Simulation summary

crystal  symmetry  system  theory  remark  result  experimental value
rhombohedral InTe3Y  R3m, rhombohedral  -  hybrid DFT (HSE06)  -  calculated band gap 1.0 eV  -
fluorite hafnium dioxide  -  -  r2SCAN0  -  calculated Eg^dir 6.54 eV; crystal density 10.93 g/cm³; formation energy with respect to competing phases 70 meV/atom  density 10.43 g/cm³ (cubic); HfO2 (phase not stated): smallest direct gap 5.9 eV
1T-silicon ditelluride  P-3m1, trigonal  -  r2SCAN+D4  -  average volume per atom 28 Å3/atom  -
triclinic aluminum orthovanadate  P-1, triclinic  -  r2SCAN+U  -  calculated Eg^dir 3.54 eV  -
InGaBr4  P2/c  -  DFT (r2SCAN)  -  electronic part of the relative permittivity at the r²SCAN level 3.80  -
trigonal Bi2Ge2S5  P-3m1, trigonal  -  an optimally tuned hybrid (PBE-based)  -  optimally tuned short-range exact-exchange fraction 17.3 %; spread Ω of the Wannier function used in the optimal tuning 3.38 Å²  -
tetragonal CuSb2Sm  P4/nmm, tetragonal  -  DFT (r2SCAN)  -  crystal density 8.08 g/cm³; formation energy with respect to competing phases -8 meV/atom; electronic DOS g(EF) 0.29 per eV per atom  -
cubic Al3Np  Pm-3m, cubic  -  DFT (r2SCAN)  -  ΔHf -0.3 eV per atom  -
monoclinic GeKS4Tb  P2_1, monoclinic  -  DFT (r2SCAN)  4f moments left out  magnetic moment 0.0 Bohr magnetons per atom  -
Mg2GaPN4  Pc  -  vdW-DF-cx  -  average volume per atom 11 Å3/atom  -
monoclinic ZnAl(HAsO4)(AsO4)·2H2O  P2_1, monoclinic  nonmagnetic calculation  r2SCAN+rVV10  -  calculated Eg^dir 4.12 eV  -
RhIr4  I4/m  -  DFT (r2SCAN)  -  magnetic moment 0.0 Bohr magnetons per atom  -
Ti8CO4  P-4m2  -  DFT (r2SCAN)  -  magnetic moment 0.0 Bohr magnetons per atom  -
trigonal Ga2MgTe4  P-3m1, trigonal  -  r2SCAN+rVV10  -  average volume per atom 31 Å3/atom  -
In  Fm-3m  (111) surface  r2SCAN+rVV10  -  γ_surf 0.5 J/m2  In (phase not stated): mean surface energy 0.674 J/m² (high temperature, printed temperature unit doubtful)
orthorhombic Ca7O2Sn3  Cmmm, orthorhombic  temperature: 1200  PET-MAD, by heating in classical dynamics  -  transition temperature Ttr for the first symmetry change of the mean structure (uMLIP molecular dynamics) 1088 K  -
monazite-type lanthanum chromate(V)  -  -  r2SCAN+rVV10  -  crystal density 5.21 g/cm³; formation energy with respect to competing phases -2 meV/atom; cohesive energy Ec 6.11 eV per atom  -
trigonal O8Rb3ScV2  P-3m1, trigonal  -  r2SCAN+rVV10  -  magnetic moment 0.0 Bohr magnetons per atom  -
UCo2Ge2  I4/mmm  (001) surface, slab: large  DFT (r2SCAN)  -  ΔE_Cl* (r2SCAN) -2.583 eV  -
thortveitite-type Sc2Ge2O7  C2/m  -  DFT (r2SCAN)  -  ε_inf 3.58; lowest optical phonon frequency at Γ 32 cm⁻¹; highest Γ-point phonon frequency including LO–TO splitting 1077 cm⁻¹  -
spinel ZFO (100) surface  -  on: anion  r2SCAN+U  -  adsorption energy of atomic hydrogen on a surface anion -1.05 eV  -
rhombohedral Au2Sb3  R-3m, rhombohedral  -  r2SCAN+D4  -  crystal density 10.51 g/cm³; formation energy with respect to competing phases 35 meV/atom; electronic DOS g(EF) 0.50 per eV per atom  -
cubic AcCaTl2  Fm-3m, cubic  -  DFT (r2SCAN)  -  shear modulus of elasticity 14 GPa; modulus of elasticity in tension 37 GPa  -
In2S  R-3m  -  r2SCAN+rVV10  -  bulk modulus K 42 GPa  -